First-principles data

TM run on La2ScIn3Te6 (space group Cm) (remark: doubtful: it includes the strain energy of another functional's geometry) finished: energy of mixing from ScInTe2 and LaInTe2 in the R3m structure = 15.38 meV/atom
LDA run on LaSc2In3Te6 (space group Cm) finished: energy of mixing from ScInTe2 and LaInTe2 in the R3m structure = 14.29 meV/atom